DFT results

amorphous In-Ga oxide (In:Ga = 1:5), H atom (of a hydroxyl; nearest O at 0.967 and 2.27 Å; its O has Ga at 1.89 Å (which has 4 O), Ga at 2.00 Å (5 O)) at interstitial H (charge +1; as a hydroxyl; nearest metals Ga at 2.5 Å, Ga at 2.5 Å, Ga at 2.7 Å, Ga at 2.8 Å and Ga at 3.1 Å) | r2SCAN (remark: such values missed their lab check, which had only other elements; a learned potential made the glass) | C_Q(²H) 0.291 MHz | asymmetry parameter η of the electric field gradient tensor 0.07
wolfram (Im-3m, #229), step along [1-11] on the (110) surface, unreconstructed, one layer high | LDA on rescaled PBEsol geometries (remark: the same calculation in r2SCAN+rVV10 missed its lab check) | step formation energy β per unit length extrapolated to infinite terrace width from 6.4–14.2 Å wide terraces 205.7 meV/Å
iridium (Fm-3m, #225), Si on Ir's site at the 1/2⟨110⟩ 60° dislocation, Burgers vector 1/2⟨110⟩, line along ⟨110⟩, glide plane (111), one defect per 8.1 Å of line | PBEsol | distance between Si and its closest neighboring atom at the core 2.49 Å | Löwdin atomic charge of Si at the dislocation core -0.23 e | distance r from the core center, most stable site 4.0 Å | Voronoi excess volume of its most favourable core site before segregation -2.1 %
amorphous In-Ga-Zn oxide (In:Ga:Zn = 5:1:3), In atom (bonded to 6 O; to 5 O without the defect; 3.82 Å from the defect) at interstitial H (charge -1; as H on metal; nearest metals In at 1.9 Å, In at 2.1 Å, Ga at 2.2 Å, Zn at 3.0 Å and Zn at 3.1 Å) | r2SCAN (remark: not checked against measurements; a learned potential made the glass; usually not the lowest form at this charge; without the cell's charged background, about 0.2 eV higher per unit of positive charge; with the core hole its sign may differ) | In 1s binding energy shift without final-state effects, relative to the In average in the defect-free film 0.03 eV | initial-state contribution to the In 1s binding energy shift, referenced to the same atom with no defect present -0.03 eV
one F atom replacing one O atom in amorphous Ga-Zn oxide (Ga:Zn atomic ratio 1:5), at an O site originally bonded to Zn at 1.93 Å, Zn at 1.95 Å, Zn at 1.95 Å, Zn at 2.02 Å, Fermi level at the conduction band minimum, against ½F2 and ½O2 | r2SCAN (remark: a learned potential made the glass; not checked against measurements; one site in one model) | defect formation energy, q = +1 -0.30 eV
α-cristobalite SiO2(101) with 4.9 single silanols per nm², etch step (*O)3SiH + HF(g) → (*O)2SiHF + *OH (HF breaking the Si-O back bond), 1.63 nm² cell | r2SCAN+rVV10 (remark: this method missed its lab check on barriers) | activation energy from the adsorbed state 1.46 eV | TS energy relative to isolated reactants 0.78 eV | reverse barrier 0.80 eV
4H-carborundum, H interstitial paired with Mg substituting for Si (H$_\text{i}$–Mg$_\text{Si}$), 4H polytype, charge +1, spin 1, on the quasi-cubic site of Si, about Cs symmetry, nucleus: C with 3 Si at 1.85 to 1.86 Å and 1 Mg at 2.16 Å, 3.39 Å from the atom with the most spin | HSE06 | smallest-magnitude principal value of the ¹³C hyperfine tensor 2.24 MHz | ¹³C hyperfine principal value A$_2$ (intermediate in magnitude) 3.52 MHz | largest-magnitude principal component of the carbon-13 HFC tensor 54.2 MHz | part of the ¹³C hyperfine constant a$_{iso}$ due to core-electron spin polarization -20.2 MHz
bare Si(100), with buckled dimers (p(2×2)), O atom (in CO; bonded to C) of reacted Mo(CO)6 (split into C5MoO5 (on Si) and CO (on Si)), coverage 0.85 per nm² | PBEsol ΔSCF on r2SCAN+rVV10 geometries (remark: not checked against measurements; other products may be lower; less sure, as electrons probably drifted into a level that the hole pulls down) | core-level O 1s binding-energy shift (relative to O bonded to C in gaseous hexacarbonylmolybdenum) -1.47 eV
m-zirconium oxide, Cu hopping between interstitial positions, path: the lowest for long-range travel, charge +2 | PBEsol (remark: a rival form or path lies close; the supercell may bias an open shell's anisotropy; not checked against measurements) | lowest eigenvalue of the saddle-point elastic dipole tensor relative to the orientation-averaged ground state (positive for lattice expansion) -5.3 eV | intermediate principal value of the saddle-point elastic dipole tensor relative to the orientation-averaged ground state (positive = expansive) 12.9 eV | largest eigenvalue of ΔP$_{ij}$ = P$_{ij}$(saddle) − ⟨P$_{ij}$(ground state)⟩ averaged over orientations (positive for lattice expansion) 19.7 eV
the aqueous cleavage of the Si-O bond of Si(OH)-O at a bridgehead of the cage Si(OSiH2O)3SiH (a cluster model of SiO2) by acid hydrolysis with H3O⁺, 3 further explicit waters, etchant at 1 mol/L, associative path | ωB97M-V/C-PCM//B3LYP-D4 (remark: this method missed its lab check; probably too high, as the hydronium must stay beside the bond) | Gibbs free energy of the product complex relative to the separated reactants at 25 °C 53.4 kJ/mol
dissociation of SnO⁻ into Sn and O⁻ in the gas phase | ωB97M-V//ωB97X-D3(BJ) (remark: not checked against measurements; an atom's spin-orbit lowering may be too small) | energy change on dissociation at 0 K 4.42 eV
interstitial O atom in the vicinity of the SiO$_2$/Si$_3$N$_4$ interface, 2.4 Å into the amorphous Si3N4 from interface 1, bonded to 2 Si at charge 0, bonded to 2 Si at charge -2 | HSE06 (remark: one site in one model; a metastable level; this method missed its lab check; includes rebonding) | 1D configuration coordinate offset ΔQ, charge states 0/-1 5.0 amu^½ Å
non-crystalline In–Ga–Zn oxide with [In]:[Ga]:[Zn] = 1:3:6, Zn atom (bonded to 4 O at 1.97 to 2.03 Å), defect-free, quenched sample 3 | HSE06 on r2SCAN geometries (remark: such values missed their lab check; a learned potential made the glass) | C_Q (e²qQ/h) of ⁶⁷Zn 17.0 MHz
gaseous Pd(OAc)2, name: bis(acetato)palladium | binary-encounter-Bethe (BEB) theory on Hartree-Fock orbitals with an ωB97M-V threshold (remark: not checked against measurements; Hartree-Fock's electronic state may differ from DFT's) | electron-impact TICS at 10 eV 0.0582 Å² | electron-impact TICS at 12 eV 0.397 Å² | electron-impact TICS at 15 eV 1.28 Å² | electron-impact TICS at 20 eV 4.39 Å² | electron-impact TICS at 30 eV 10.1 Å² | electron-impact TICS at 50 eV 15.8 Å²
Cl⁻ + PtO⁺ ion-pair channel of gas-phase PtOCl under electron impact | B2GP-PLYP-D3(BJ)//ωB97X-D3(BJ) (remark: not checked against measurements; a ground state's spin is unsure) | thermochemical threshold E$_{th}$(0 K) 9.66 eV
weberite-type Ag$_2$O$_7$Te$_2$, r2SCAN structure, axes a < c < b | r2SCAN + spin-orbit coupling (remark: its Fermi surface is small, so slight doping could change this greatly; it has a gap, or nearly one, in some functional, so may be no metal) | ballistic-limit conductance per cross-sectional area, current crossing the (001) plane 0.0201 ×10¹⁵ S/m² | ballistic-limit conductance per cross-sectional area, current crossing the (100) plane 0.0234 ×10¹⁵ S/m² | ballistic-limit conductance per cross-sectional area, current crossing the (010) plane 0.0316 ×10¹⁵ S/m² | ballistic-limit conductance per cross-sectional area, current crossing the (110) plane 0.0255 ×10¹⁵ S/m² | ballistic-limit conductance per cross-sectional area, current crossing the (101) plane 0.0234 ×10¹⁵ S/m² | ballistic-limit conductance per cross-sectional area, current crossing the (011) plane 0.0250 ×10¹⁵ S/m²
CdSnO$_3$ with the defect pyrochlore structure, stress-free | PBEsol (remark: not checked against measurements; the defect-pyrochlore cell's phonons weren't tested) | energy difference ΔE relative to the perovskite structure 1054.6 meV per formula unit
rutile cell of 8 TiO$_2$ formula units in which hafnium replaces 1 of the titanium atoms, (110) film at +2% biaxial strain, space group Cm, the ideal rutile cell's axes a ≤ b | LDA (remark: not checked against measurements; for one orientation of the dopants; its symmetry isn't settled) | a-axis lattice constant 4.608 Å | lattice constant b 4.608 Å | lattice parameter c 3.015 Å | volume per formula unit 31.98 Å³ | largest cell-angle deviation Δθ$_{max}$ from 90° 2.2 °
non-crystalline In–Ga–Zn oxide with [In]:[Ga]:[Zn] = 4:2:3, O atom (bonded to 1 In and 2 Ga; 2.03 Å from the defect) at interstitial H (charge -1; as a hydroxyl; nearest metals Zn at 2.6 Å, In at 2.6 Å, In at 2.7 Å, Ga at 2.8 Å and Ga at 3.1 Å) | r2SCAN (remark: not checked against measurements; a learned potential made the glass; it may ionize in a larger cell; metals trap two of the electrons, and in HSE06 such forms are almost never as stable as charge +1; without the cell's charged background, about 0.2 eV higher per unit of positive charge; with the core hole its sign may differ) | O 1s binding energy shift without final-state effects, relative to the O average in the defect-free film 0.42 eV | initial-state contribution to the O 1s binding energy shift, referenced to the same atom with no defect present 0.22 eV
parallel bilayer of HfS2 on H-MoTe2 in AbA CaB stacking, sites lettered from the bottom, anions in capitals, strained to a common lattice | rev-vdW-DF2 with spin-orbit coupling (remark: not checked against measurements; rough, as the gap is nearly or fully closed; a negative gap means that bands overlap) | computed E$_g$ -0.12 eV
tetragonal (P42/nmc) Hf0.5Zr0.5O2 with Mg on 3.12% of the cation sites and compensating vacancies on 1.56% of the O sites, clamped to the polar phase's (111) plane at -3% biaxial strain, in its own lowest orientation, one quasi-random Zr16Hf15MgO63 cell | r2SCAN (remark: the same calculation in r2SCAN+rVV10 missed its lab check; the tetragonal cell is distorted, and is tetragonal only on average) | mean static dielectric constant at fixed strain 22.8 | static relative permittivity perpendicular to the film plane, strain held fixed, 4-fold axis inclined about 55° to the normal 19.9 | smallest eigenvalue of the static ε$_r$ tensor at zero strain change 16.7 | intermediate principal static dielectric constant (strain-clamped) 22.7 | greatest principal value of the static relative permittivity tensor at zero strain change 28.9
TiN(100) (clean surface), W atom (bonded to 6 C) of intact adsorbed W(CO)6, coverage 0.86 per nm² | r2SCAN ΔSCF on r2SCAN+rVV10 geometries (remark: its lab check passed, but had no case like this; its calibration, in a metal, may not carry over; less sure for a transition metal in a compound) | W 4f7/2 XPS peak position on a Fermi-referenced binding-energy scale calibrated with one measured line 32.03 eV
a-Si$_3$N$_4$ with an areal density of 4.3 per nm² for NH$_2$ and 4.3 per nm² for NH, WCl5 adsorbed on a full inhibitor layer of acetic acid (bound by AcOH + NH2* → C2H3O2* + NH3; 4.3 per nm²), 1.16 nm² cell, gas at 10 Pa | transition-state theory on r2SCAN+rVV10 (remark: not checked against measurements; one patch of a glass that a learned potential made; the slab has a lower form; with estimated vibrations) | common logarithm of the fraction of sites occupied by the intact molecule at equilibrium at 400 °C, disregarding reactions -6.3
the reactant complex of the gas-phase protolysis CuI + CH3OH → Cu(CH3O) + HI, singlet | ωB97M-V//ωB97X-D3(BJ) (remark: not checked against measurements) | ΔH(298 K) relative to separated reactants -104.9 kJ/mol
alpha-aluminium oxide, H interstitial (H$_\text{i}$), charge +1, no free-carrier scattering, 1e20 defects/cm³, averaged over directions | HSE06 (partly with r2SCAN force constants) + T-matrix and Boltzmann transport (remark: the same calculation in r2SCAN missed its lab check on dopants that give free carriers; the defect's scattering is probably a little low) | relative decrease in lattice thermal conductivity κ$_L$ at 300 K 7.7 % | increase in thermal resistivity at 300 K 2.2 m K/kW
H-covered Si(001)-2×1, strained by −1.5% in its plane, reaction Sn (second layer) + Si (top layer) → Sn (top layer) + Si (second layer) (direct exchange between the top two layers; the two bonded atoms swap places directly, with no adatom or vacancy to help), 2.29 nm² cell | r2SCAN+rVV10 (remark: not checked against measurements) | activation energy barrier (E$_a$) 3.03 eV | reverse barrier 3.04 eV
a free-standing (011) film of 8 cation layers cut from polar orthorhombic (Pca21) HfO2, polar axis c, at +3% biaxial strain, bare, faces named by its polarization as cut | r2SCAN+rVV10 (remark: not checked against measurements; the film left that phase as it relaxed, and what it became depends on the search) | (E$_{slab}$ − N·E$_{bulk}$)/(2A), with E$_{bulk}$ at the same strain as the slab 1.791 J m-2 | energy above the unstrained bulk P21/c phase 664.6 meV per cation | vacuum level offset ΔE$_{vac}$ (positive polar face minus negative polar face) 0.00 eV
wurtzite GaN(0001) film sandwiched between N-terminated ZrN(111) electrodes under short-circuit conditions, 8 cation planes thick, rock-salt ZrN strained to fit the film, abrupt single-domain model | r2SCAN+rVV10 (remark: the same calculation in HSE06 missed its lab check; carriers spilled into the film in r2SCAN+rVV10, so barriers and fields reflect a pinned band edge, not the interface; in GaN, electron barriers came out too high and hole barriers too low) | electron injection barrier at the electrode from which the polarization points away -0.52 eV | conduction-band offset from the electrode Fermi level (P toward the interface) 0.64 eV | p-type SBH (polarization away from the interface) 2.83 eV | Schottky barrier for holes Φ$_{Bp}$ (P toward the contact) 1.67 eV
dissociation of adsorbed BO into adsorbed B and O on Al/Co-terminated CoAl(110) | rev-vdW-DF2 | length of the breaking B-O bond in the transition state 2.06 Å | imaginary frequency of the transition state (magnitude, rigid slab) 209 cm⁻¹ | net adsorbate charge at the transition state from Bader analysis -1.71 e | zero-point energy correction to the forward activation energy -0.04 eV
amorphous In$_2$O$_3$, O atom (bonded to 4 In at 2.10 to 2.31 Å), defect-free, quenched sample 4 | r2SCAN (remark: such values missed their lab check; a learned potential made the glass) | ¹⁷O quadrupole coupling C_Q (eQV_zz/h) 1.09 MHz | asymmetry parameter η of the electric field gradient tensor 0.84
InGaZnO4 (P2/m), Zn on In's site, Ga and Zn ordered in rows, charge +1, spin 1, on the In site with 6 O at a mean 2.19 Å, about Cs symmetry | HSE06 | spin population summed over all Ga atoms -0.01 electrons | spin population summed over all In atoms -0.03 electrons | spin population summed over all O atoms 1.93 electrons | spin population summed over all Zn atoms 0.12 electrons
clean Mo(110) surface, surface Mo atom (bonded to H and 10 Mo; level with the adsorbate-free surface's top heavy atom; one of 4 alike) beside reacted H2S (split into S (on Mo) and 2 × H (on Mo)), coverage 0.89 per nm² | RPBE ΔSCF on r2SCAN+rVV10 geometries (remark: other products may be lower) | Mo 3d5/2 XPS peak position on a Fermi-referenced binding-energy scale calibrated with one measured line 227.73 eV | Mo 3d5/2 chemical shift referenced to the substrate's own Mo 3d5/2 line -0.17 eV